Calculated properties

Y6PtP2Se3 in C2/m by DFT-r2SCAN → interband ε_2 averaged over 800–2500 nm 19
ZrTiCo in P4/nmm, #129 by DFT-r2SCAN → interband ε_2 averaged over 800–2500 nm 21
Hf2SnB in P6_3/mmc, #194 by DFT-r2SCAN → interband ε_2 averaged over 800–2500 nm 25
Y3Co4B4C3 in I4/mmm by DFT-r2SCAN → interband ε_2 averaged over 800–2500 nm 29
La2Ni3PtSb4 in P-4m2 by DFT-r2SCAN → interband ε_2 averaged over 800–2500 nm 32
NbS in I4_1md, #109 by DFT-r2SCAN → interband ε_2 averaged over 800–2500 nm 33
Y2SnP in R-3m, #166 by r²SCAN+rVV10 → interband ε_2 averaged over 800–2500 nm 23
Ru2Zn3Sn2 in Pnma, #62 by DFT-r2SCAN → interband ε_2 averaged over 800–2500 nm 12
ThRhSiH in P4/nmm, #129 by DFT-r2SCAN → interband ε_2 averaged over 800–2500 nm 22
MgZrAs in P4/nmm, #129 by DFT-r2SCAN → interband ε_2 averaged over 800–2500 nm 10
LaPt3Cu2 in P6/mmm, #191 by DFT-r2SCAN → interband ε_2 averaged over 800–2500 nm 31
LaNiSb in I4_1md, #109 by DFT-r2SCAN → interband ε_2 averaged over 800–2500 nm 22